First-principles data

crystal & system & functional & remark & reaction energy of the conversion [eV] \\
\hline
bare amorphous Al2O3 & reaction Al* + NbCl5(g) → [1 Nb in Al's place, with 2 Cl adsorbed]* + AlCl3(g) at a top Al atom (originally bonded to 3 O), 1.11 nm² cell & r2SCAN+rVV10 & not checked against measurements; one patch of a glass that a learned potential made & -1.72 \\
bare bixbyite In2O3(111) & reaction In* + BBr3(g) → [1 B in In's place]* + InBr3(g) at a top In atom (originally bonded to 5 O), 1.78 nm² cell & RPBE//r2SCAN+rVV10 & not checked against measurements & -1.24 \\
bare (10$\bar{1}$0) face of hexagonal wurtzite ZnO & reaction Zn* + ZrCl4(g) → [1 Zr in Zn's place, with 2 Cl adsorbed]* + ZnCl2(g) at a top Zn atom (originally bonded to 3 O), 1.34 nm² cell & HSE06-D3(BJ)//r2SCAN+rVV10 & not checked against measurements & -3.01 \\
bare MgO(100) & reaction Mg* + GeCl4(g) → [1 Ge in Mg's place, with 2 Cl adsorbed]* + MgCl2(g) at a top Mg atom (originally bonded to 5 O), 1.41 nm² cell & ωB97M-V//r2SCAN+rVV10 & not checked against measurements & 0.44 \\